Calculated properties

DFT-HSE06 predicts that substitutional Si on the Cu site in hexagonal delafossite YCuO₂ (doped with 12.5% silicon) has a calculated E_LUMO − E_HOMO of 0.841 eV, a total spin magnetic moment of the cell of 1 μ_B and a largest local spin magnetic moment μ_spin of 0.099 μ_B.
DFT (LDA) gives Ir16Al15Co (Fm-3m) a DOS near E_F (about ±0.4 eV) of 0.377 states/eV per atom, a spin polarization P close to the Fermi level of -34.29 % and a largest local spin magnetic moment μ_spin of 1.577 μ_B.
TM gives CrCo₄Ga₃ (P4/mmm) a DOS near E_F (about ±0.4 eV) of 0.565 states/eV per atom, a spin polarization P close to the Fermi level of 50.32 % and a largest local spin magnetic moment μ_spin of 1.630 μ_B.
DFT-PBEsol gives AlNbO₄ (C2/c) a static dielectric constant ε_0 of 28.4. Experiment gives AlNbO4 (C2/m) a static permittivity of 12 (ceramic, at microwave frequency).
DFT-r2SCAN predicts that substitutional Cd on the Ga site in V₄GaC₂ (Cmcm) (1 of 6 replaced) has a unit cell dimension a of 3.046 Å, a length of lattice vector b of 9.985 Å, a c of 10.43 Å, an average nearest-neighbor distance at the 6-coordinate dopant site of 2.612 Å and an atomic volume change ΔΩ/Ω_0 of 1.237 %.
DFT-PBEsol gives substitutional Hf on the Zr site in Sr₂ZrAlO₆ (Fm3̄m) (1 of 4 replaced) a DOS near E_F (about ±0.4 eV) of 0.495 states/eV per atom.
SevenNet-0 (machine-learned potential) predicts that a (001) slab of Ti₂AlO₅ (Cmcm) (slab thickness = 9.7 Å) has a surface energy of 0.86 J/m2.
HSEsol+SOC predicts that substitutional As on the Sb site in InGaPSb (P3m1) (1 of 9 replaced) has a calculated max. energy gap near E_F of 0.540 eV and a calculated E_LUMO − E_HOMO of 0.540 eV.
AM05 predicts that B substituting for C (site 4 of 4) in Hf2Ta5C7 (R-3m) (14.3% B) has a DOS near E_F (about ±0.4 eV) of 0.285 states/eV per atom.
DFT (LDA) predicts that a neutral Pd vacancy (12-fold site) in Pd₅SnSe (P4/mmm) (28-atom supercell, referenced to the pure elements) (remark: doubtful: it includes the strain energy of another functional's geometry) has a ΔE_f of 1.29 eV.
DFT-HSE06 predicts that a neutral V-on-Te antisite (next to 3 Mn) in a sheet of VMn3Te8 (36-atom cell, from the pure elements) (remark: doubtful: it includes the strain energy of another functional's geometry) has a ΔE_f of 0.77 eV.
HSE03 gives a (101) slab of TiPd₃Zn₂ (P4/mmm) (slab thickness = 11.0 Å) a calculated E_g of 0.00 eV.